{"compound": "Ag (111)/SrF2 (111)", "method": "r2SCAN+rVV10 with HSE06 band edges", "Ec − EF at the interface [eV]": 3.48}
{"compound": "Pt (001)/anatase-structured TiO2 (001)", "method": "r2SCAN+rVV10 with HSE06 band edges", "Ec − EF at the interface [eV]": 0.81, "expt.": "Pt on TiO2: Schottky barrier for electrons 1.5 eV (single crystal, (110) face, in UHV, ideality factor 1, I-V)"}
{"compound": "Pm-3m ScRh3(100) on I-42d CuInTe2(001)", "method": "r2SCAN+rVV10 with HSE06 band edges", "remark": "this method failed a lab check: a barrier's change between two metals on one substrate", "Ec − EF at the interface [eV]": 0.51, "EF − Ev at the interface [eV]": 0.32}
{"compound": "Cu (001)/zinc blende-structured SiC (110)", "method": "r2SCAN+rVV10 with HSE06 band edges", "Ec − EF at the interface [eV]": 0.70, "expt.": "Cu on SiC: Schottky barrier for electrons 1.3 eV (300 K, n-type; average where reported values spread)"}
{"compound": "amorphous Sr0.8Ge0.2O1.2 on 4H-SiC", "method": "r2SCAN with hybrid band edges", "remark": "a learned potential made the glass; this method failed a lab check: barrier for electrons", "CBO (Sr0.8Ge0.2O1.2 relative to 4H-SiC) [eV]": -0.154}
{"compound": "W (110)/InTaO4 (010)", "method": "r2SCAN+rVV10 with HSE06 band edges", "Ec − EF at the interface [eV]": 1.00}
{"compound": "Mo3Al2C (110)/cubic HfO2 (110)", "method": "r2SCAN+rVV10 with HSE06 band edges", "remark": "this method failed a lab check: a barrier's change between two metals on one substrate", "Ec − EF at the interface [eV]": 1.32, "EF − Ev at the interface [eV]": 4.11}
{"compound": "NiSi(001) contact to Si(001) with tin substituted for silicon at the interface", "system": "incorporated dose: 1.12x10^14 at/cm2", "method": "r²SCAN", "remark": "an idealized interface; this method failed its lab check", "Schottky barrier height for electrons, φBn [eV]": 0.64, "valence-band Schottky barrier [eV]": 0.14}